tetragonal RhCoMn2Li2Sb2 (No. 115) / r²SCAN / enthalpy of formation -0.36 eV per atom
orthorhombic YSbSe4 (No. 62) / HSE06+D3 / calculated band-gap energy 1.72 eV
Ag5Au3Si2 (P4/mmm) / r²SCAN / net magnetization 0.00 μB per atom
orthorhombic BeCd2Te3 (No. 33) / r2SCAN+rVV10 / density 5.71 g/cm³ / ΔE vs. competing phases 20 meV atom⁻¹ / cohesive energy per atom 2.82 eV per atom